A Ga atom (bonded to 5 O; 3.94 Å from the defect) at an O vacancy (charge 0; the missing O was bonded to 2 In and 2 Ga; nearest metals Ga at 1.5 Å, Ga at 1.7 Å, In at 2.3 Å, In at 2.4 Å and Ga at 3.4 Å) in amorphous multicomponent oxide with In, Ga and Zn cations in a mole ratio of 4:1:1 was studied in LAK on r2SCAN geometries (remark: such values missed their lab check; a learned potential made the glass; the structure isn't a minimum in HSE06), where its quadrupole coupling C_Q of ⁷¹Ga equals 17.3 MHz.
Within LAK, hexagonal ZrRuSi (#189) (relaxed using the r2SCAN functional) is found to have a product ρλ of resistivity and mean free path (constant mean free path, along a) of 43.5 ×10⁻¹⁶ Ω m², a product ρλ of resistivity and mean free path (constant mean free path, along c) of 6.57 ×10⁻¹⁶ Ω m² and a product ρλ of resistivity and mean free path (constant mean free path, from the conductivity's mean over directions) of 15.1 ×10⁻¹⁶ Ω m².
Within ωB97M-V//r2SCAN+rVV10, the reaction Hf(tfac)2* + Htfac(g) → Hf(tfac)3* + H* (on O) (tfac = trifluoroacetylacetonate) at a top Hf atom (originally bonded to 5 O) on bare amorphous HfO₂ surface (1.19 nm² surface cell) (remark: not checked against measurements; a state may be metastable; crowded by its periodic images; one patch of a glass that a learned potential made) is found to have a reaction energy of the ligand's uptake of -0.91 eV.
An O atom (bonded to P, and to Si of the surface) of intact adsorbed BuPO3H2 on dried non-crystalline SiO₂ with strained, surface-exposed Si and free OH at an areal density of 1.4 nm⁻² (surface coverage 0.69 nm⁻²) was studied in r2SCAN ΔSCF on r2SCAN+rVV10 geometries (remark: not checked against measurements; one small patch, and a learned potential made the glass; the surface is metastable, as it has a lower form; at best metastable, as a reacted form is lower), where its core-level O 1s binding-energy shift (relative to O bonded to P in gaseous BuPO3H2) equals 2.36 eV, its initial-state part of the O 1s shift (relative to O bonded to P in gaseous BuPO3H2) equals 3.08 eV and its final-state (screening) part of the O 1s shift (relative to O bonded to P in gaseous BuPO3H2) equals -0.72 eV.
Within r2SCAN+rVV10, SiF₄ adsorbed on a bare RuAl(110) slab (coverage 1.00 per nm², reacted: split into SiF3 (on Ru) and F (on Al and Ru), 1 Si-F bond opened) (remark: this method missed its lab check; other products may be lower) is found to have a reactive adsorption energy from the gas (negative if exothermic) of -0.96 eV.
Within transition-state theory on rev-vdW-DF2//r2SCAN+rVV10, bis(ethylcyclopentadienyl)ruthenium adsorbed on a full inhibitor layer of butylphosphonic acid (bound by BuPO3H2 + OH* → PC4H10O3* + H2O; 5.4 per nm²), less one molecule per cell, on amorphous Al2O3 with 7.2 OH per nm² (1.11 nm² cell, gas at 10 Pa) (remark: not checked against measurements; one patch of a glass that a learned potential made; the reference layer relaxed to a lower form; the slab has a lower form; with estimated vibrations) is found to have a log10 of the equilibrium fractional coverage by the intact molecule, ignoring reactions (250 °C) of -8.1.
Within r2SCAN ΔSCF, an O atom (neighbours Zn at 1.91 Å (which has 3 O), In at 2.00 Å (4 O), In at 2.13 Å (5 O); 2.77 Å from the defect) at an O vacancy holding one H (charge +1; as H on metal; the missing O was bonded to 1 In, 1 Ga and 2 Zn; nearest metals Ga at 1.9 Å, Zn at 2.4 Å, Zn at 2.5 Å, In at 2.8 Å and Ga at 3.3 Å) in amorphous InGaZnO4 (cooled at 270 K/ps) (remark: not checked against measurements; a learned potential made the glass; without the cell's charged background, about 0.2 eV higher per unit of positive charge) is found to have a core-level O 1s binding-energy shift (relative to its element's mean in the defect-free film) of -0.04 eV.
Pd/Si-terminated Fe2P-type Pd2Si(0001) with one adsorbed N atom per cell (cut with its top layer 1.75 Å above the next (Pd/Si) layer, termination variant 1, 145 Å² surface cell) was studied in LAK + Boltzmann transport (remark: the same calculation in r2SCAN missed its lab check on pure metals), where its diffuseness 1 - p of electron scattering (share of drift momentum lost, 0 if specular) equals 0.498, its added resistivity times thickness per surface of a thick film equals 23.97 μΩ cm nm, its diffuse-scattering cross-section per defect equals 63.8 Å² and its rise in resistivity times thickness over the clean surface's, scaled to one defect per nm² equals 30.71 μΩ cm nm.
the aqueous cleavage of the Si-O bond of Si(OSiH3)2(SiH3)-OSiH3 (a cluster model of silicon's native oxide) by water (helped by H3PO4) (3 further explicit waters, etchant at 1 mol/L, direct path with no adduct) was studied in r2SCAN-D4/SMD//B3LYP-D4 (remark: this method missed its lab check), where its Gibbs energy barrier at 25 °C (largest rise from the reactants or any minimum reached first) equals 91.2 kJ/mol and its log10 of the Eyring rate per bond in s⁻¹ (25 °C, 1 mol/L of etchant) equals -3.2.
gaseous ZrCl2(NEtMe) (name: dichloro(ethylmethylamido)zirconium) was studied in ωB97M-V//ωB97X-D3(BJ), where its Zr 4d share of the extra electron's orbital in the relaxed anion equals 62 %, its Zr 5s share of the extra electron's orbital in the relaxed anion equals 34 % and its root-mean-square radius of the extra electron's orbital in the relaxed anion equals 2.1 Å.
Off-center substitutional O at the Si site in orthorhombic rhodium monosilicide (#62) was studied in LAK + defect scattering theory (remark: not checked against measurements; only the initial slope, as a whole at.% may add far less), where its residual resistivity in the dilute limit (averaged over directions) equals 312 μΩ cm per at.%.
the gas-phase dissociation SiHMeCl2 → SiHCl2 + CH3 was studied in CCSD(T)//ωB97X-D3(BJ) (remark: not checked against measurements), where its bond dissociation energy at 0 K equals 3.96 eV.
a single Pt adatom on Pt(110)-(1×2), with missing rows was studied in transition-state theory on RPBE with r2SCAN+rVV10's prefactor (remark: the same calculation in r2SCAN+rVV10 missed its lab check on barriers), where its rate per path of hopping in the second easiest direction (25 °C) equals 6.1e-08 s⁻¹, its rate per path of hopping in the second easiest direction (100 °C) equals 0.00054 s⁻¹, its rate per path of hopping in the second easiest direction (250 °C) equals 17 s⁻¹ and its rate per path of hopping in the second easiest direction (400 °C) equals 5300 s⁻¹.
Y on B's site in cubic BAs (F-43m) (neutral, Y relaxed off the site, like an interstitial beside a vacancy) was studied in PBEsol (partly with r2SCAN force constants) + T-matrix (remark: not checked against measurements; from a small supercell, whose images affect the defect strongly), where its resonant phonon-scattering frequency equals 2.4 THz.
tetragonal copper dialuminide (#140) (no deviation from stoichiometry) was studied in RPBE + transition-state theory with r2SCAN vibrations (remark: the same calculation in r2SCAN missed its lab check on diffusion in compounds; a lower path may exist), where its Arrhenius activation energy at 300 °C of the net-transport (not tracer) diffusivity of Cu (along c) equals 1.50 eV, its log10 of the net-transport (not tracer) diffusivity of Cu in cm²/s at 100 °C (along c) equals -20.1, its log10 of the net-transport (not tracer) diffusivity of Cu in cm²/s at 300 °C (along c) equals -13.1 and its log10 of the net-transport (not tracer) diffusivity of Cu in cm²/s at 400 °C (along c) equals -11.2.
Mg on Ga's site in zinc-blende GaSb (F-43m) (charge -1, no free-carrier scattering, 1e20 defects/cm³) was studied in HSE06 (partly with r2SCAN force constants) + T-matrix and Boltzmann transport (remark: the same calculation in r2SCAN missed its lab check on dopants that give free carriers; the defect's scattering is probably a little low), where its lattice thermal conductivity at 300 K (with only the defect's force-constant change) equals 24.5 W/(m K).
Within RPBE on rescaled r2SCAN geometries, a substrate-free layer, 1.06 nm thick, parallel to the (110) plane of cubic IrAl (#221) (5-layer slab) (remark: not checked against measurements) is found to have an excess energy over the bulk crystal (0 K) of 0.274 eV/atom and an excess energy per nominal surface area (0 K) of 1.69 J/m².
Within ωB97M-V//ωB97X-D3(BJ), the gas-phase dissociation CF3COF → CF3CO + F (parent molecule: trifluoroacetyl fluoride) (remark: not checked against measurements) is found to have a bond dissociation energy at 0 K of 5.10 eV.
HfO₂:Mg (Pca2₁, 3.12% cation-site substitution, 1.56% of O sites vacant for charge balance) (in-plane cell vectors of the polar phase's (001) plane scaled by 0% biaxial strain, own orientation of lowest energy, one special quasi-random Hf₃₁MgO₆₃ cell) was studied in HSE06 on r2SCAN+rVV10 geometries (remark: not checked against measurements), where its energy relative to the polar Pca21 film equals 0.0 meV per formula unit.
The band of the symmetric As-H stretch of AsH2 bonded to Ge (one mode per cell) at the reacting site after the step AsH3(g) + H* → AsH2* + H2(g) (at a surface Ge atom) on H-covered Ge(111) (1.2 nm² cell) was studied in DFT-PBEsol (remark: the product may have lower forms), where its harmonic wavenumber equals 2083 cm-1.
Within PBEsol ΔSCF on r2SCAN+rVV10 geometries, a Ru atom (in C14H16Ru; bonded to 10 C, and to Ru of the surface) of reacted Ru(EtCp)2 (split into C14H16Ru (on Ru) and 2 × H (on Ru)) on bare Ru(0001) (coverage 0.99 per nm²) (remark: not checked against measurements; other products may be lower; less sure for a transition metal in a compound) is found to have a core-level Ru 3d5/2 binding-energy shift (relative to Ru bonded to 10 C in gaseous Ru(EtCp)2, after adding the adsorbate-free surface's work function) of 0.06 eV.
Co substituting for Zr (Co_Zr) in m-zirconium oxide (net magnetization 5 μB (q = +2), 4 μB (q = +1)) was studied in HISS (remark: the same atoms are lower as another defect; the spin is unsure; the host also self-traps holes; such barriers missed their lab check, and real ones can be far lower), where its classical capture barrier from the configuration-coordinate curves (hole capture at charge +1) equals 0.06 eV and its Marcus capture barrier (hole capture at charge +1) equals 0.09 eV.
Within DFT-r2SCAN, an O vacancy in amorphous In-Ga oxide (In:Ga = 2:1) (180-atom sample no. 5) (remark: a learned potential made the glass; not checked against measurements; corrected for the glass's own relaxation) is found to have a long-range migration barrier from the deepest site (charge +2) of 1.15 eV.
Within RPBE//rev-vdW-DF2, SiH₃ adsorbed on the CH₂CHCH₂-precovered Si-terminated CoSi₂(111) surface (6.3 CH₂CHCH₂/nm²) (surface cell area 1.12 nm²) (remark: the same calculation in rev-vdW-DF2 missed its lab check on clean surfaces; the surface itself rearranges; the layer rearranges into a higher form than its reference, and a lower one may exist; the search may have missed a lower arrangement of the layer) is found to have a formation energy (against SiH4(g) and H2(g)) of 0.93 eV and a change in adsorption energy from the clean surface (positive if weaker) of 1.39 eV.
a single Nb adatom on a (1×1) Nb monolayer on Ta(110) was studied in transition-state theory on PBEsol with r2SCAN+rVV10's prefactor (remark: not checked against measurements; functionals disagree on its spin; the added element's arrangement is assumed), where its rate per path of hopping in the easiest direction (25 °C) equals 2.3e+07 s⁻¹, its rate per path of hopping in the easiest direction (100 °C) equals 2.2e+08 s⁻¹, its rate per path of hopping in the easiest direction (250 °C) equals 3e+09 s⁻¹ and its rate per path of hopping in the easiest direction (400 °C) equals 1.3e+10 s⁻¹.
The reaction [C6H5N]H* + Ru(EtCp)2 → [C6H5N]Ru(EtCp)* + EtCpH (Ru(EtCp)2 = bis(ethylcyclopentadienyl)ruthenium) at a full inhibitor layer of aniline (bound by aniline + OH* → C6H6N* + H2O; 2.7 per nm²) on amorphous TiO₂ surface bearing 4.1 OH groups per nm² (at a gas pressure of 10 Pa, in a 1.46 nm² simulation cell) was studied in transition-state theory on optB88-vdW//r2SCAN+rVV10 (remark: not checked against measurements; an unconfirmed saddle; one patch of a glass that a learned potential made; the separated products may be too high; with estimated vibrations), where its log10 of the net rate per site in s⁻¹, ignoring competing reactions (150 °C) equals -15.2, its log10 of the net rate per site in s⁻¹, ignoring competing reactions (250 °C) equals -11.2 and its log10 of the net rate per site in s⁻¹, ignoring competing reactions (350 °C) equals -9.7.
Within DFT-r2SCAN, a Ga atom (bonded to 4 O; 3.65 Å from the defect) at an O vacancy (charge +2; the missing O was bonded to 3 Ga; nearest metals Ga at 2.1 Å, Ga at 2.6 Å, Ga at 2.7 Å, Ga at 3.1 Å and Ga at 3.4 Å) in amorphous oxide of In and Ga in the atomic ratio 1:5 (remark: not checked against measurements; a learned potential made the glass; includes a lasting rearrangement of the glass; without the cell's charged background, about 0.2 eV higher per unit of positive charge; with the core hole its sign may differ) is found to have an initial-state Ga 1s binding-energy shift (relative to its element's mean in the defect-free film) of -0.05 eV and an initial-state Ga 1s binding-energy shift (relative to the same atom without the defect) of 0.02 eV.
An unsupported Ø 0.79 nm nanowire with [100] axial orientation, made of cubic nickel monoaluminide (#221) (12 atoms/cell, cell formula Al₆Ni₆) was studied in PBEsol on rescaled r2SCAN geometries (remark: not checked against measurements), where its excess energy over the bulk crystal (0 K) equals 0.858 eV/atom and its excess energy per nominal surface area (0 K) equals 2.32 J/m².
the Ar–K pair (neutral atoms, isolated) (sign convention: + for a positive K end, state: lowest found) was studied in scalar-relativistic r2SCAN, where its dipole moment (1 Å apart) equals 0.30 D, its dipole moment (1.1 Å apart) equals 0.23 D, its dipole moment (1.2 Å apart) equals -0.30 D, its dipole moment (1.3 Å apart) equals -0.01 D, its dipole moment (1.4 Å apart) equals 0.39 D and its dipole moment (1.5 Å apart) equals 0.41 D.
Within ωB97X-D3(BJ), gaseous Mo(NtBu)2Me⁻ (singlet, anion of: bis(tert-butylimido)(methyl)molybdenum) (remark: a ground state's spin is unsure) is found to have a Hirshfeld charge on the Mo atom of 0.34 e, a Hirshfeld charge on each tert-butylimido ligand of -0.50 e and a Hirshfeld charge on the methyl ligand of -0.35 e.
Within PBE0-D3(BJ)/SMD//B3LYP-D4, the reaction in water of the OH⁻ anion with the silicon nitride model compound Si(NHSiH₃)₂(OH)-NHSiH₃ to break the Si–N bond (explicit solvation by 3 further H2O, 1 mol dm⁻³ etchant, associative mechanism as an alternative to the lowest route found) (remark: this method missed its lab check; ωB97M-V's Si-N barriers are far below those from measured etch rates) is found to have a Gibbs energy barrier at 25 °C (largest rise from the reactants or any minimum reached first) of 63.3 kJ/mol.
the dissociation of adsorbed CH₃C(C)CH₃ into adsorbed CH₃C(C)CH₂ and H on the Al/Co-terminated CoAl(110) surface was studied in r2SCAN+rVV10//rev-vdW-DF2 (remark: the same calculation in rev-vdW-DF2 missed its lab check; the slab's lower magnetic state isn't used), where its activation barrier from the adsorbed reactant equals 1.15 eV.